Formula	System	Theory	Remark	Result
O vacancy near the amorphous SiO2/amorphous InGaZnO4 interface	d = 1.2 Å from interface 2 into a-InGaZnO4, local coordination 3 × In	DFT (r2SCAN)	one site in one model; one charge is only metastable; the glass itself may hold the carrier; not converged with the cell's size; an unsure charge correction; the same calculation in HSE06 missed its lab check	thermodynamic transition level ε(0/-2) relative to the valence band maximum of amorphous InGaZnO4 2.10 eV; thermodynamic transition level ε(-1/-2) relative to the valence band maximum of amorphous InGaZnO4 1.74 eV
interstitial-type H defect near the boundary of non-crystalline Al2O3 on non-crystalline InGaZnO4	d = 0.4 Å from interface 2 into a-InGaZnO4, bonding: 1 O (q = +1), 1 In (q = -1)	TASK	one site in one model; one charge is only metastable; the glass itself may hold the carrier; its depth differs with its charge; the same calculation in HSE06 missed its lab check	thermodynamic transition level ε(+1/-1) relative to the valence band maximum of amorphous InGaZnO4 2.70 eV